DFT results

the reaction RuO4* → RuO3* + O* on Ru(10-15) precovered with 8.9 NH per nm², 1.35 nm² cell / harmonic transition-state theory on rev-vdW-DF2 (remark: this method missed its lab check on clean surfaces' barriers; the layer rearranges into a higher form than its reference, and a lower one may exist; no saddle, as the path falls straight to the products; may be too fast, as any rise to the separated fragments isn't counted; further bonds break past the saddle) / log10 k_fwd (s⁻¹) at 200 °C: 9.9 / log10 k_fwd (s⁻¹) at 300 °C: 10.3 / log10 k_fwd (s⁻¹) at 400 °C: 10.6 / log10(reaction probability per collision from the gas) at 300 °C, site blocking by the layer ignored: 0.0
reaction MoCp2Cl2* + BH2* → MoCp2Cl* + BH2Cl* on Mo(110) / harmonic transition-state theory on rev-vdW-DF2 (remark: this method missed its lab check on barriers; further bonds break past the saddle) / log10 of the forward rate constant in site⁻¹ s⁻¹ at 200 °C and unit coverages: 1.7 / log10 of the forward rate constant in site⁻¹ s⁻¹ at 300 °C and unit coverages: 3.6 / log10 of the forward rate constant in site⁻¹ s⁻¹ at 400 °C and unit coverages: 4.9
HCHO* scission to HCO* + H* on Si-terminated ZrSi2 (021) (axis convention c < a < b) / harmonic transition-state theory on optB88-vdW//rev-vdW-DF2 (remark: the same calculation in rev-vdW-DF2 missed its lab check on barriers) / log10 k_fwd (s⁻¹) at 200 °C: 1.6 / log10 k_fwd (s⁻¹) at 300 °C: 3.6 / log10 k_fwd (s⁻¹) at 400 °C: 5.0 / log10 of the reverse rate constant in s⁻¹ at 300 °C, per site at unit coverages: 4.2 / log₁₀ of the surface reaction probability per collision from the gas phase at 300 °C: 0.0
decomposition of surface-bound SiH4 to surface-bound SiH3 and H on Si-terminated PtSi(011) (b < a < c) bearing an F precoverage of 5.7 per nm², surface cell area 1.58 nm² / harmonic transition-state theory on RPBE//rev-vdW-DF2 (remark: the surface itself rearranges; the layer rearranges into a lower form than its reference; it may split as it lands; the layer has a lower arrangement that the search missed; counts from the reactant's rearranged layer; the reactant is unbound in this method, so this means little) / log10 k_fwd (s⁻¹) at 200 °C: 3.2 / log10 k_fwd (s⁻¹) at 300 °C: 4.6 / log10 k_fwd (s⁻¹) at 400 °C: 5.6